{"formula": "ordered Mg₀.₃₇₅Hg₀.₆₂₅S", "sg": "R3m", "case": "at 1 GPa", "xc": "DFT (PBEsol)", "hole mass (harmonic mean over directions) [m_e]": 0.246}
{"formula": "Mg₂BiSbO₆", "sg": "R3̄", "xc": "DFT (PBEsol)", "hole mass (harmonic mean over directions) [m_e]": 2.210, "median energy of the optical transitions [eV]": 6.389}
{"formula": "HfGeSi₄N₈", "sg": "Pm", "xc": "DFT (r2SCAN)", "hole mass (harmonic mean over directions) [m_e]": 1.298}
{"formula": "CS2", "sg": "P42/mnm", "xc": "r2SCAN+rVV10", "remark": "doubtful", "hole mass (harmonic mean over directions) [m_e]": 1.189}